[DFT (r2SCAN)] La5As4S (I4/m): density ρ = 5.89 g/cm³, energy above the convex hull of competing phases = 0 meV/atom, cohesive energy = 5.40 eV/atom, DOS at E_F = 0.23 per eV per atom